DD-PBE0 run on GaSBr in #12, on the lattice of AlSBr finished: calculated E_g = 4.4 eV
hybrid DFT (HSE06) run on InBiO2 in #166 finished: calculated E_g = 0.0 eV
hybrid DFT (HSE06) run on Li3NbO4 in #139, +1.5% biaxial strain in the (110) plane, other dimensions held finished: calculated E_g = 2.7 eV
hybrid DFT (HSE06) run on Hf4PtZn in #65 finished: calculated E_g = 0.0 eV